Crystal	Space group	Case	Method	Computed Eg [eV]
cubic ordered SrZr0.5Ti0.5O3	Fm-3m	-	HSE06	3.91
orthorhombic Ti4MoCN4	Imm2	+2.25% [010] uniaxial strain	PBE	0.00
ZnIn2Se2Te2	C2	-	HSE06@PBE	1.30
AgGaOTe	R3m	on the lattice of AgGaOSe	PBEsol	0.00